{"compound": "reaction of adsorbed EtCp with adsorbed O to form cyclo[C(CHCH3)CHCHCHCH]* and OH* on the Ru(0001) surface", "method": "rev-vdW-DF2", "remark": "not checked against measurements", "ΔE of reaction with adsorbates at infinite separation [eV]": 0.10}